Computed values

* bilayer of GaSe-type Ga2SSe (Se-Ga-Ga-S from the bottom) on PtSe2 in AbC BccB stacking, sites lettered from the bottom, anions in capitals, strained to a common lattice: optB86b-vdW (remark: not checked against measurements; sensitive to the choice of valence shells) energy relative to AbC AbbA stacking 2.25 meV per unit cell, vertical distance between the nearest atomic planes of adjacent layers 3.152 angstrom
* bilayer of GaSe-type Ga2SSe (Se-Ga-Ga-S from the bottom) on SnS2 in AbC BccB stacking, sites lettered from the bottom, anions in capitals, strained to a common lattice: rev-vdW-DF2 (remark: not checked against measurements; sensitive to the choice of valence shells) energy relative to AbC AbbA stacking 2.68 meV per unit cell, vertical distance between the nearest atomic planes of adjacent layers 3.109 angstrom